Calculated properties

## Pm-3m SrHg(110) on Fm-3m SrF2(110)
r2SCAN+rVV10 results
remark: this method failed a lab check: work of separation
work per unit area to separate the interface into two free surfaces: 0.864 J/m²

## sodium chloride (100) on strontium titanate (100), coincidence cell 2
r2SCAN+rVV10 results
work per unit area to separate the interface into two free surfaces: 0.384 J/m²
shortest interatomic distance across the interface: 2.57 Å
interface dipole potential: -0.257 eV

## orthorhombic cesium lead bromide (010) covered by lithium sulfide (110), coincidence cell 2
r2SCAN+rVV10 with HSE06 band edges results
Ev(Li2S) - Ev(CsPbBr3): -0.754 eV
Ec(Li2S) - Ec(CsPbBr3): 1.90 eV

## Ho2O2Se(01-11) covered by lithium bromide (100)
r2SCAN+rVV10 with HSE06 band edges results
remark: 4f levels left out
Ev(LiBr) - Ev(Ho2O2Se): -1.81 eV
Ec(LiBr) - Ec(Ho2O2Se): 1.36 eV

## Zn0.375Cd0.625Se–Zn0.1875Cd0.1875Mg0.625S0.1875Se0.8125 heterointerface (substrate: InP(001))
HSE06+SOC results
Ec(Zn0.1875Cd0.1875Mg0.625S0.1875Se0.8125) - Ec(Zn0.375Cd0.625Se): 0.654 eV
Ev(Zn0.375Cd0.625Se) - Ev(Zn0.1875Cd0.1875Mg0.625S0.1875Se0.8125): 0.596 eV
calculated energy gap of Zn0.375Cd0.625Se: 1.62 eV
calculated energy gap of Zn0.1875Cd0.1875Mg0.625S0.1875Se0.8125: 2.87 eV

## trigonal lanthanum oxide (0001) on barium oxide (100)
r2SCAN+rVV10 results
work per unit area to separate the interface into two free surfaces: 0.541 J/m²
shortest interatomic distance across the interface: 2.24 Å
interface dipole potential: 1.12 eV

## Fm-3m Pt(111) on P63/mmc MoSe2(0001)
r2SCAN+rVV10 results
shortest interatomic distance across the interface: 2.56 Å
interface dipole potential: 0.972 eV

## Ba2ZrO4(001) on Ca4P2O(001)
r2SCAN+rVV10 results
work per unit area to separate the interface into two free surfaces: 0.763 J/m²
shortest interatomic distance across the interface: 2.36 Å
interface dipole potential: -2.04 eV

## titanium(10-10) on top of AgScO2(01-12)
r2SCAN+rVV10 with HSE06 band edges results
remark: this method failed a lab check: a barrier's change between two metals on one substrate
n-type Schottky barrier: 0.707 eV
p-type Schottky barrier: 2.81 eV

## palladium diarsenide (110) on top of indium oxide (110)
r2SCAN+rVV10 with HSE06 band edges results
remark: this method failed a lab check: a barrier's change between two metals on one substrate
n-type Schottky barrier: -0.133 eV
p-type Schottky barrier: 2.74 eV

## selenium(10-10) covered by aluminum nitride (10-10)
r2SCAN+rVV10 with HSE06 band edges results
Ev(AlN) - Ev(Se): -1.48 eV
Ec(AlN) - Ec(Se): 2.59 eV

## cubic zinc sulfide (110) on potassium selenide (111), coincidence cell 2
r2SCAN+rVV10 results
work per unit area to separate the interface into two free surfaces: 0.180 J/m²
shortest interatomic distance across the interface: 3.15 Å
interface dipole potential: 0.562 eV

## In0.25Ga0.75As0.3125P0.6875/In0.125Al0.875P on GaAs(001)
HSE06+SOC results
Ec(In0.125Al0.875P) - Ec(In0.25Ga0.75As0.3125P0.6875): -0.325 eV
Ev(In0.25Ga0.75As0.3125P0.6875) - Ev(In0.125Al0.875P): 0.566 eV
calculated energy gap of In0.25Ga0.75As0.3125P0.6875: 1.71 eV
calculated energy gap of In0.125Al0.875P: 1.95 eV

## In0.375Ga0.625P0.125Sb0.875–InAs0.25P0.5625Sb0.1875 heterointerface (substrate: GaSb(001))
HSE06+SOC results
Ec(InAs0.25P0.5625Sb0.1875) - Ec(In0.375Ga0.625P0.125Sb0.875): -0.434 eV
Ev(In0.375Ga0.625P0.125Sb0.875) - Ev(InAs0.25P0.5625Sb0.1875): 0.561 eV
calculated energy gap of In0.375Ga0.625P0.125Sb0.875: 0.394 eV
calculated energy gap of InAs0.25P0.5625Sb0.1875: 0.521 eV

## yttrium oxide (110) covered by cubic cadmium selenide (110)
r2SCAN+rVV10 with HSE06 band edges results
Ev(CdSe) - Ev(Y2O3): 1.21 eV
Ec(CdSe) - Ec(Y2O3): -3.08 eV

## Fm-3m Cu(110) on P6/mmm TiB2(10-11)
r2SCAN+rVV10 results
work per unit area to separate the interface into two free surfaces: 3.32 J/m²
shortest interatomic distance across the interface: 2.03 Å
V_CPD: -0.148 eV

## P4132 Ta3Al2C(100) on P42/mnm SnO2(100), fit 2
r2SCAN+rVV10 results
remark: this method failed a lab check: work of separation
work per unit area to separate the interface into two free surfaces: 3.31 J/m²

## P42/mnm MgF2(110) on R3m GeTe(11-20)
r2SCAN+rVV10 results
work per unit area to separate the interface into two free surfaces: 0.243 J/m²
shortest interatomic distance across the interface: 2.68 Å
interface dipole potential: 0.144 eV

## GST(0001) covered by cubic zinc sulfide (110)
r2SCAN+rVV10 with HSE06 band edges results
Ev(ZnS) - Ev(Ge2Sb2Te5): -1.85 eV
Ec(ZnS) - Ec(Ge2Sb2Te5): 1.22 eV

## V2MnFe (space group No. 225)
r2SCAN results
maximum local magnetic moment: 2.89 μB
magnetic polarization J: 0.22 T
modulus of the electron spin polarization P(EF): 54 %

## ZrNbGa2Al4 (space group No. 99)
r2SCAN results
shear modulus G: 101 GPa
Young's modulus E: 237 GPa

## orthorhombic MgGeN2 (space group Pna21)
r2SCAN results
enthalpy of formation: -0.73 eV/atom

## a-LaTaO4 gate dielectric on gallium nitride
r2SCAN with hybrid band edges results
remark: a learned potential made the glass
valence-edge offset (barrier for holes): 0.960 eV

## ferroelectric orthorhombic hafnium oxide (210) covered by zinc oxide (11-20), coincidence cell 3
r2SCAN+rVV10 with HSE06 band edges results
Ev(ZnO) - Ev(HfO2): 0.239 eV
Ec(ZnO) - Ec(HfO2): -3.28 eV
experiment: the interface of HfO2 with ZnO: conduction band offset 2.29 eV (HfO2's edge is the higher)

## strontium titanate (110) on La2TiO5(001)
r2SCAN+rVV10 results
work per unit area to separate the interface into two free surfaces: 1.60 J/m²
shortest interatomic distance across the interface: 1.92 Å
interface dipole potential: 1.63 eV

## Mg2Ir2B (space group No. 71)
PBEsol results
density: 10.27 g/cm³
energy relative to the most stable decomposition products: -66 meV atom⁻¹
D(EF): 0.24 per eV per atom

## Ni4GeSi3 (space group P21/m)
r2SCAN results
mean atomic volume: 12.2 Å³/atom

## OsAl2(001) on Cu2CdSnTe4(001)
r2SCAN+rVV10 results
work per unit area to separate the interface into two free surfaces: 1.53 J/m²
shortest interatomic distance across the interface: 2.46 Å
interface dipole potential: -1.18 eV

## Fm-3m LiBr(100) on C2/c K2PaF7(11-1)
r2SCAN+rVV10 results
work per unit area to separate the interface into two free surfaces: 0.257 J/m²
shortest interatomic distance across the interface: 1.85 Å
interface dipole potential: 0.675 eV

## Rb2CaHf3O8 (space group No. 166)
HSE06 results
calculated minimum direct energy gap: 5.79 eV
calculated fundamental gap including spin–orbit effects: 5.74 eV

## P63/mcm Nb5N6(0001) on Fm-3m SrSe(100)
r2SCAN+rVV10 results
shortest interatomic distance across the interface: 2.59 Å
interface dipole potential: 1.41 eV

## HoPtAl2 (space group No. 63), partner: Mg(0001)
r2SCAN+rVV10 results
work of adhesion to Mg(0001) (r2SCAN+rVV10): 2.00 J/m²